First-principles data

F₅MnSr (C2/c); r2SCAN+U; Mn–F nearest-neighbor distance 1.83 angstrom; Sr–F nearest-neighbor distance 2.42 angstrom
CsSmP4O12 (P21/c); DFT (r2SCAN); P–O nearest-neighbor distance 1.48 angstrom; Sm–O nearest-neighbor distance 2.35 angstrom; Cs–O nearest-neighbor distance 3.08 angstrom
Fe₄P₄Sc₃ (Immm); DFT (r2SCAN); Fe–P nearest-neighbor distance 2.31 angstrom; Sc–P nearest-neighbor distance 2.65 angstrom
IrNb₃Rh₂ (P4/mmm); DFT (r2SCAN); Nb–Rh nearest-neighbor distance 2.78 angstrom; Nb–Ir nearest-neighbor distance 2.79 angstrom
GeNiSiY (Cmcm); DFT (r2SCAN); Ni–Si nearest-neighbor distance 2.30 angstrom; Ni–Ge nearest-neighbor distance 2.31 angstrom; Y–Ge nearest-neighbor distance 3.05 angstrom
FrLiPbO3 (P21/m); DFT (r2SCAN); Li–O nearest-neighbor distance 1.93 angstrom; Pb–O nearest-neighbor distance 2.09 angstrom; Fr–O nearest-neighbor distance 3.20 angstrom
Mn₅MoTi₄ (P4/mmm); DFT (r2SCAN); Mo–Mn nearest-neighbor distance 2.56 angstrom; Ti–Mn nearest-neighbor distance 2.57 angstrom
NbO₁₂P₄ (C2/c); DFT (r2SCAN); P–O nearest-neighbor distance 1.45 angstrom; Nb–O nearest-neighbor distance 1.97 angstrom
CaMg₁₄O₁₆Ti (P4/mmm); r2SCAN+U; Mg–O nearest-neighbor distance 2.02 angstrom; Ca–O nearest-neighbor distance 2.14 angstrom; Ti–O nearest-neighbor distance 2.14 angstrom
K₄Np₃PuS₈ (R3̄m); r2SCAN+rVV10; Pu–S nearest-neighbor distance 2.82 angstrom; Np–S nearest-neighbor distance 2.83 angstrom; K–S nearest-neighbor distance 3.19 angstrom
Ba2MgGa3 (Cm); DFT (r2SCAN); Ga–Ga nearest-neighbor distance 2.68 angstrom; Mg–Ga nearest-neighbor distance 2.88 angstrom; Ba–Ga nearest-neighbor distance 3.37 angstrom
SnSbP2 (R-3m); DFT (r2SCAN); Sn–P nearest-neighbor distance 2.79 angstrom; Sb–P nearest-neighbor distance 2.80 angstrom
Cu₂InS₃ (Cc); DFT (r2SCAN); Cu–S nearest-neighbor distance 2.26 angstrom; In–S nearest-neighbor distance 2.46 angstrom
UNpN4 (R-3m); DFT (r2SCAN); Np–N nearest-neighbor distance 2.26 angstrom; U–N nearest-neighbor distance 2.27 angstrom
C₄F₂LiN₄P (Pbcm); DFT (r2SCAN); C–N nearest-neighbor distance 1.15 angstrom; P–F nearest-neighbor distance 1.60 angstrom; Li–N nearest-neighbor distance 2.03 angstrom
Cu₅GePd₆ (Immm); DFT (r2SCAN); Pd–Ge nearest-neighbor distance 2.53 angstrom; Pd–Cu nearest-neighbor distance 2.55 angstrom